Calculated properties

amorphous In-Zn-O with In:Zn = 2:1, O atom (bonded to 4 In; 2.78 Å from the defect) at an O vacancy (charge 0; the missing O was bonded to 3 In and 1 Zn; nearest metals In at 1.6 Å, In at 2.1 Å, In at 2.4 Å, Zn at 2.7 Å and In at 3.7 Å); DFT (r2SCAN) (remark: such values missed their lab check; a learned potential made the glass; it may ionize in a larger cell); ¹⁷O quadrupole coupling constant (C_Q) 3.08 MHz; η (EFG) 0.56
amorphous In-Ga oxide (In:Ga = 3:1), O atom (bonded to 3 In and 1 Ga at 1.91 to 2.23 Å), defect-free, quenched sample 5; r2SCAN with semicore states (remark: such values missed their lab check; a learned potential made the glass); ¹⁷O quadrupole coupling constant (C_Q) -1.39 MHz
amorphous In-Ga-Zn oxide (In:Ga:Zn = 2:1:3), O atom (bonded to 1 In, 2 Ga and 1 Zn; 3.09 Å from the defect) at interstitial H (charge -1; as a hydroxyl; nearest metals Ga at 2.3 Å, In at 2.7 Å, Zn at 2.7 Å, In at 2.9 Å and In at 3.0 Å); HSE06 on r2SCAN geometries (remark: such values missed their lab check; a learned potential made the glass; the structure isn't a minimum in HSE06; it may ionize in a larger cell; metals trap two of the electrons, and in HSE06 such forms are almost never as stable as charge +1; the sign means little, as η is near 1); ¹⁷O quadrupole coupling constant (C_Q) -2.55 MHz
amorphous Ga-Zn-O with Ga:Zn = 1:1, O atom (bonded to 2 Ga and 1 Zn; 3.21 Å from the defect) at an O vacancy with one H 3.9 Å away (charge -1; as H on metal; the missing O was bonded to 3 Ga; the metals nearest to the vacant site are Ga at 1.3 Å, Ga at 1.5 Å, Zn at 1.8 Å, Zn at 3.2 Å and Zn at 3.3 Å); HSE06 on r2SCAN geometries (remark: such values missed their lab check; a learned potential made the glass; metals trap two of the electrons); ¹⁷O quadrupole coupling constant (C_Q) 5.90 MHz
amorphous In-Ga-Zn-O (In:Ga:Zn = 2:3:1), O atom (bonded to 2 In and 1 Ga at 1.90 to 2.10 Å), pristine, quenched model 4; r2SCAN with semicore states (remark: such values missed their lab check; a learned potential made the glass); ¹⁷O quadrupole coupling constant (C_Q) 6.21 MHz
amorphous In-Ga-Zn oxide (In:Ga:Zn = 1:4:1), O atom (bonded to 2 In and 1 Ga; 3.91 Å from the defect) at interstitial H (charge -1; as H on metal; nearest metals Zn at 1.8 Å, In at 1.9 Å, Ga at 2.9 Å, Zn at 2.9 Å and In at 3.1 Å); HSE06 on r2SCAN geometries (remark: such values missed their lab check; a learned potential made the glass; usually not the lowest form at this charge); ¹⁷O quadrupole coupling constant (C_Q) 5.62 MHz
amorphous Ga$_{2}$O$_{3}$, O atom (bonded to 3 Ga; 3.24 Å from the defect) at an O vacancy holding two H (charge +2; as one H on metal and a hydroxyl; the missing O was bonded to 3 Ga; nearest metals Ga at 1.7 Å, Ga at 2.1 Å, Ga at 2.9 Å, Ga at 3.3 Å and Ga at 3.4 Å); LAK on r2SCAN geometries (remark: such values missed their lab check; a learned potential made the glass); ¹⁷O quadrupole coupling constant (C_Q) 5.27 MHz
amorphous In-Ga-Zn-O (In:Ga:Zn = 5:1:6), O atom (bonded to 3 In at 2.05 to 2.16 Å), pristine, quenched model 5; r2SCAN with semicore states (remark: such values missed their lab check; a learned potential made the glass); ¹⁷O quadrupole coupling constant (C_Q) 5.61 MHz
amorphous In-Ga-Zn-O (In:Ga:Zn = 3:2:1), O atom (bonded to 1 In and 2 Ga; 3.29 Å from the defect) at interstitial H (charge -1; as a hydroxyl; nearest metals In at 2.6 Å, In at 2.6 Å, Ga at 2.7 Å, In at 2.7 Å and Ga at 3.0 Å); LAK on r2SCAN geometries (remark: such values missed their lab check; a learned potential made the glass; it may ionize in a larger cell; metals trap two of the electrons, and in HSE06 such forms are almost never as stable as charge +1); ¹⁷O quadrupole coupling constant (C_Q) 4.81 MHz
amorphous In-Zn-O with In:Zn = 5:1, O atom (bonded to 4 In; 3.18 Å from the defect) at an O vacancy (charge +2; the missing O was bonded to 4 In; nearest metals In at 2.2 Å, In at 2.2 Å, In at 2.4 Å, In at 2.4 Å and In at 3.0 Å); LAK on r2SCAN geometries (remark: such values missed their lab check; a learned potential made the glass); ¹⁷O quadrupole coupling constant (C_Q) 2.78 MHz
amorphous Ga-Zn oxide (Ga:Zn = 1:2), O atom (bonded to 1 Ga and 3 Zn; 3.32 Å from the defect) at an O vacancy (charge +2; the missing O was bonded to 4 Zn; nearest metals Zn at 2.4 Å, Zn at 2.5 Å, Zn at 2.7 Å, Zn at 2.8 Å and Zn at 3.2 Å); LAK on r2SCAN geometries (remark: such values missed their lab check; a learned potential made the glass); ¹⁷O quadrupole coupling constant (C_Q) 1.98 MHz
amorphous In-Ga-O with In:Ga = 1:1, O atom (bonded to 2 In and 1 Ga; 2.69 Å from the defect) at an O vacancy holding one H (charge -1; as H on metal; the missing O was bonded to 2 In and 1 Ga; nearest metals Ga at 1.9 Å, In at 2.3 Å, In at 2.5 Å, In at 3.6 Å and Ga at 3.7 Å); DFT (r2SCAN) (remark: such values missed their lab check; a learned potential made the glass; it may ionize in a larger cell; metals trap two of the electrons, and in HSE06 such forms are almost never as stable as charge +1); ¹⁷O quadrupole coupling constant (C_Q) 6.06 MHz; η (EFG) 0.34
amorphous In-Ga-O with In:Ga = 1:5, O atom (bonded to 1 In and 2 Ga at 1.84 to 2.15 Å), pristine, quenched model 7; r2SCAN with semicore states (remark: such values missed their lab check; a learned potential made the glass); ¹⁷O quadrupole coupling constant (C_Q) 5.32 MHz
amorphous In-Zn-O with In:Zn = 1:3, O atom (bonded to 4 Zn; 3.94 Å from the defect) at an O vacancy (charge 0; the missing O was bonded to 3 In and 1 Zn; nearest metals In at 1.8 Å, In at 2.0 Å, Zn at 2.5 Å, In at 2.7 Å and In at 3.5 Å); DFT (r2SCAN) (remark: such values missed their lab check; a learned potential made the glass; it may ionize in a larger cell); ¹⁷O quadrupole coupling constant (C_Q) 2.29 MHz; η (EFG) 0.89
amorphous In-Zn-O with In:Zn = 1:2, O atom (bonded to 1 In and 3 Zn at 2.03 to 2.17 Å), pristine, quenched model 5; r2SCAN with semicore states (remark: such values missed their lab check; a learned potential made the glass; the sign means little, as η is near 1); ¹⁷O quadrupole coupling constant (C_Q) 3.22 MHz
amorphous In-Ga-Zn-O (In:Ga:Zn = 1:2:1), O atom (bonded to 1 In and 2 Ga; 3.29 Å from the defect) at interstitial H (charge +1; as a hydroxyl; nearest metals Ga at 2.5 Å, Zn at 2.5 Å, Zn at 2.6 Å, In at 2.8 Å and Ga at 3.0 Å); HSE06 on r2SCAN geometries (remark: such values missed their lab check; a learned potential made the glass); ¹⁷O quadrupole coupling constant (C_Q) 5.59 MHz